compound & symmetry & system & theory & remark & result \\
\hline
C12H10Cl2ZnN2O4 & P-1 & - & r²SCAN & - & electron effective mass 2.56 m0 \\
Ag3AsO3 & R3c & -0.75% biaxial strain in the (0001) plane & HSE06 & - & calculated bandgap energy 2.8 eV \\
CuF6LiV & P312 & - & r²SCAN & doubtful & atomic volume 10 Å3/atom \\
Ga2LaSb & P4/mmm & - & r²SCAN+SOC & - & calculated bandgap energy 0.0 eV \\
CdZn2HgS4 & I-4 & - & HSE06 & - & calculated lowest direct band-gap energy E_dir 2.077 eV; harmonic average of the effective mass of holes over crystal directions 0.349 m0 \\
AlAu2LaO4 & C2/m & - & HSE06 & - & calculated lowest direct band-gap energy E_dir 2.539 eV \\
YIn3AlN5 & R3m & - & SevenNet-0 (machine-learned potential) & - & second-order elastic constant C44 30.65 GPa; Poisson's ratio from the Hill-averaged bulk and shear moduli 0.338 \\
Cs4N8Nb3Ta & P-4 & - & LAK & - & strong-absorption edge at α = 10 × 10⁴ cm⁻¹ 2.593 eV; R(589 nm) 23.59 %; RI at 589 nm 2.888; extinction coefficient at 589 nm 0.000; RI at 193 nm 2.135; extinction coefficient at 193 nm 1.040 \\
elpasolite AgBiBr6Cs2 & - & at 4.5 GPa & PBEsol & - & atomic volume 31 Å3/atom \\
Mo2SSe2Te & P3m1 & +3% biaxial strain in the (0001) plane, other dimensions held & r²SCAN+rVV10 & - & ⟨d_NN⟩ 2.552 Å; shortest Se–X distance (X in the first shell) 2.548 Å; maximum first-shell bond length around selenium 2.570 Å \\
Al4CoFeO8 & F-43m & on the lattice of CdCoAl4O8 & LDA+U & - & magnetic moment 0.5 μB per atom \\
BCu2InTe4 & I-4 & - & HSE06 & - & calculated lowest direct band-gap energy E_dir 1.656 eV \\
beta-cristobalite O2Si & Fd-3m & +3% uniaxial strain along [111] & Tersoff (force field) & - & energy relative to the unstrained structure 6.031 meV per atom; axial stress under uniaxial loading (tensile positive) 3.602 GPa \\
LiPt2 & Fd-3m & - & OFR2 & doubtful & near-Fermi-level density of states (DOS, window half-width ≈ 0.2 eV) 0.380 states/eV per atom \\
naphthalene (C10H8) & - & - & HSE06+D3 & - & shortest H–X distance (X in the first shell) 1.083 Å; maximum first-shell bond length around hydrogen 1.084 Å \\
Co4MnTi & F-43m & - & r²SCAN & doubtful & atomic volume 12 Å3/atom \\